Calculated properties

* ordered Si0.5Ge0.5 in P2_1, -3% [100] uniaxial strain, lateral dimensions fixed: PET-MAD-S 1.6 (machine-learned potential) energy relative to the unstrained cell 10.08 meV/atom, uniaxial stress, positive in tension -5.627 GPa
* TiN, +1.5% equibiaxial strain in (001): GFN1-xTB (tight binding) energy relative to the unstrained cell 5.372 meV/atom, mean in-plane stress, positive in tension 5.387 GPa
* GaAlNP in R3m, +1% (0001) biaxial strain, out-of-plane dimension fixed: BLYP+D3(BJ) energy relative to the unstrained cell 2.223 meV/atom, mean in-plane stress, positive in tension 2.156 GPa
* Cs2Pd2PtSe4 in Fmmm, -0.75% equibiaxial strain in (010): MACE-MPA-0 (machine-learned potential) energy relative to the unstrained cell 0.272 meV/atom, mean in-plane stress, positive in tension -0.194 GPa
* trigonal LiNbO3, uniaxially strained by +1.2% along [0001]: DFT-r2SCAN energy relative to the unstrained cell 0.971 meV/atom, uniaxial stress, positive in tension 2.455 GPa
* HfSn4S6Se4 in P3m1, +1.5% (0001) biaxial strain, out-of-plane dimension fixed: r2SCAN+D3(BJ) energy relative to the unstrained cell 5.276 meV/atom, mean in-plane stress, positive in tension 2.253 GPa
* GaSb, +1.2% equibiaxial strain in (111): DFT (LDA) energy relative to the unstrained cell 2.890 meV/atom, mean in-plane stress, positive in tension 1.368 GPa
* AgInSn2 in P4/mmm, strained +4.5% in shear between [100] and [001]: AM05 (remark: doubtful) energy relative to the unstrained cell 0.493 meV/atom
* InGaPSb in Pmm2, +3% equibiaxial strain in (100): PET-OMat-S (machine-learned potential) energy relative to the unstrained cell 14.24 meV/atom, mean in-plane stress, positive in tension 2.572 GPa
* B1 ZrN, strained +4.5% in shear between [001] and [110]: rSCAN (remark: doubtful) energy relative to the unstrained cell 8.696 meV/atom
* RbCdYBr5Cl in P1, uniaxially strained by +1% along [001]: DFT-r2SCAN energy relative to the unstrained cell 0.076 meV/atom, uniaxial stress, positive in tension 0.067 GPa
* MgBe5S2Te4 in P3m1, uniaxially strained by +1.5% along [0001]: DFT-r2SCAN energy relative to the unstrained cell 1.977 meV/atom, uniaxial stress, positive in tension 1.952 GPa